Simulation summary

half-Heusler MgNiSb in F4̄3m; r2SCAN; B_0 93 GPa
SrZn₂Sb₂ in P3̄m1; r2SCAN; ΔH_f -0.61 eV/atom
AgMgInSe₃ in C222₁; r2SCAN; B_0 50 GPa
CsLa2AgS4 in Cmcm; r2SCAN+rVV10; ΔH_f -1.93 eV/atom
Sc2Zr2Co2In5 in Pbam; r2SCAN; shear elastic modulus 41 GPa; Young's modulus E 107 GPa
Cu₂CdSnTe₂Se₂ in C2; r2SCAN+rVV10; phonon thermal conductivity κ_ph in the direction where it is highest, from the Boltzmann equation with r2SCAN at 300 K 4.19 W/(m K)
V4W3Al in Pmmm; r2SCAN; width of the photon-energy range with indefinite permittivity 0.00 eV; chroma 5; CIE L* 80; redness (a*) 0.00; b* (yellowness/blueness) 5; lowest plasma energy E_p over electric-field directions 2.84 eV
1T-zirconium diselenide in P3̄m1; HSE06; calculated energy band gap 0.96 eV; vs experiment: optical gap = 1.2 eV (C6 (CdI2 type), 298 K)
Ga₂GeTe in I4̄2d; r2SCAN+rVV10; ΔH_f -0.23 eV/atom
LiNi₄O₈ in C2/m; r2SCAN+U; ΔH_f -0.97 eV/atom
Sr₃Ir(CN)₃ in P6₃/m; strained cells' levels (r2SCAN, without spin-orbit coupling); deformation potential E_def of the valence band 2.1 eV
Mg₂CoCr₃S₈ in R3̄m; r2SCAN; B_0 91 GPa
In₅As₃S₃ in Pmm2; r2SCAN; κ_lat along the a axis at 300 K from the phonon Boltzmann equation in r2SCAN 7.42 W/(m K); component of the lattice thermal conductivity tensor along b at 300 K (DFT-r2SCAN, BTE) 2.76 W/(m K); lattice contribution to the c-axis thermal conductivity at 300 K from Boltzmann transport theory at the r2SCAN level 4.78 W/(m K); MFP below which phonons contribute 50% of κ_lat at 300 K (r²SCAN, BTE) 107.6 nm; r2SCAN-BTE orientationally averaged lattice thermal conductivity at 300 K in the isotopically pure limit 5.00 W/(m K); four-phonon (4ph) share of scattering among the phonons responsible for heat transport at 300 K from the Peierls–Boltzmann equation in r2SCAN 28.9 %
Tc₂Fe₃Al₃(114) slab in Immm; r2SCAN; specific surface energy 2.06 J/m^2
Tm4S3 in Cmmm; r2SCAN; r2SCAN electron-phonon resistivity at 300 K in the lowest-resistivity direction, including any SOC correction 38.46 μΩ cm
CuCd₂GaS₄ in I4̄2m; HSE06; magnetization M 0.00 μB per atom
stannite copper zinc germanium sulfide in I4̄2m; AMSET (on HSE06's bands); photodiode electron mobility μ_n 473.9 cm² V⁻¹ s⁻¹; hole drift mobility in the photodiode 75.2 cm² V⁻¹ s⁻¹
CeVO₄Cl in C2/m; Boltzmann equation in the hybrid HSE06; HSE06 BTE fraction of phonon thermal conductivity arising from intermode tunneling at 300 K 14.76 %; κ_ph anisotropy ratio (max/min, 300 K, HSE06-BTE) 1.27; min. principal κ_L (300 K, BTE, HSE06) 2.47 W/(m K); average phonon broadening relative to mode frequency at 300 K from the BTE with the HSE06 hybrid functional 3.28 %; average lattice thermal conductivity at 300 K from the Boltzmann transport equation (HSE06) 2.80 W/(m K); average lattice thermal conductivity at 300 K for a grain size of 50 nm (HSE06) 2.1 W/(m K)
MgTeO3 in Pbca; HSE06; calculated smallest direct gap 5.09 eV
AgGa5Te8 in P-42m, temperature: 600, bands: hse06, carriers: electrons, doping: 19; perturbation theory (r2SCAN); electronic contribution to the dielectric constant as entered in AMSET 10.0
LiPtPb4 in I4/mcm; r2SCAN, from the Fermi surface; average Drude plasma frequency 4.66 eV
samarium orthoantimonate in P1̄; r2SCANh (remark: 4f levels left out); calculated smallest direct gap 4.26 eV
HfTiSb in I4/mmm; r2SCAN; plasma frequency anisotropy ω_p,mid/ω_p,max along the principal axes 1; total solar absorptance of a smooth, flat surface 46 %; light transmittance τ_v of a layer of thickness 10 nm under daylight illumination 27 %; −ε_1/ε_2 at 633 nm 0.00; R at 633 nm 51 %; reflectance difference between polarizations at 633 nm 4 points
MgPt3 in Pm-3m; Meep, on r2SCAN; extinction ratio of the wire-grid polariser at a wavelength of 365 nm 25.2 dB; pass-axis transmittance of the wire grid at 365 nm 68 %